IrS4Y6 [#63]
functional: r²SCAN
heat of formation: -1.86 eV atom⁻¹

AlCo4Fe3 [#123]
functional: r²SCAN
heat of formation: -0.31 eV atom⁻¹

BaCr2(SeO3)4 [P-1]
functional: r2SCAN+U
heat of formation: -1.65 eV atom⁻¹

BaNiS3Y [#63]
functional: r²SCAN
heat of formation: -1.91 eV atom⁻¹

NiPd5Sc2 [#55]
functional: r²SCAN
heat of formation: -0.78 eV atom⁻¹

CoTaTi2 [#123]
functional: r²SCAN
heat of formation: -0.17 eV atom⁻¹

Ag11Sr3 [#71]
functional: r²SCAN
heat of formation: -0.19 eV atom⁻¹

Cu3Ge4La2Ni [#115]
functional: r²SCAN
heat of formation: -0.58 eV atom⁻¹

La14MgSr [#123]
functional: r²SCAN
heat of formation: 0.04 eV atom⁻¹

InNiSc [#189]
functional: r²SCAN
heat of formation: -0.51 eV atom⁻¹

CoZr4 [#87]
functional: r²SCAN
heat of formation: -0.08 eV atom⁻¹

LaRhAl4 [Pmma]
functional: r²SCAN
heat of formation: -0.73 eV atom⁻¹

Ga6IrRu5 [#71]
functional: r²SCAN
heat of formation: -0.37 eV atom⁻¹

Cd3Na4O8Pa [#166]
functional: r²SCAN
heat of formation: -1.95 eV atom⁻¹

TaMo6 [I4/mmm]
functional: r²SCAN
heat of formation: -0.08 eV atom⁻¹

Ge2LaMgPt2 [#164]
functional: r²SCAN
heat of formation: -0.95 eV atom⁻¹

Nb5Mo4Au [P4/mmm]
functional: r²SCAN
heat of formation: -0.10 eV atom⁻¹

Sr2Ca2In2N [I41/amd]
functional: r²SCAN
heat of formation: -0.70 eV atom⁻¹

Al8Cu4Tm [#139]
functional: r²SCAN
heat of formation: -0.33 eV atom⁻¹

H2Na2O7P2 [#70]
functional: r²SCAN
heat of formation: -2.11 eV atom⁻¹
experiment: H2Na2O7P2 (phase not stated): formation enthalpy = -664.7 kcal/mol, or -2.217 eV/atom (298 K)

Mn4O7F [C2]
functional: r2SCAN+U
heat of formation: -1.93 eV atom⁻¹

AlBr2Cl [Amm2]
functional: r2SCAN+rVV10
heat of formation: -1.39 eV atom⁻¹

BiNa2NpO6 [#14]
functional: r²SCAN
heat of formation: -2.15 eV atom⁻¹

Cl12Mn3Rb4Sn [#229]
functional: r2SCAN+U+rVV10
heat of formation: -1.83 eV atom⁻¹

AuLa2Pd4Sn3 [#115]
functional: r²SCAN
heat of formation: -0.80 eV atom⁻¹

BiMg30NiO32 [#47]
functional: r2SCAN+U
heat of formation: -2.85 eV atom⁻¹

Ba4Ta2O9 [C2/c]
functional: r²SCAN
heat of formation: -3.21 eV atom⁻¹

CoLa8Rh2 [#12]
functional: r²SCAN
heat of formation: -0.32 eV atom⁻¹

FeP2Zr6 [#189]
functional: r²SCAN
heat of formation: -0.77 eV atom⁻¹

Co7Nb2 [#69]
functional: r²SCAN
heat of formation: -0.05 eV atom⁻¹

Cs2NiRh2Se4 [#69]
functional: r2SCAN+rVV10
heat of formation: -0.74 eV atom⁻¹

Au2SeBr3 [P-1]
functional: r2SCAN+rVV10
heat of formation: -0.14 eV atom⁻¹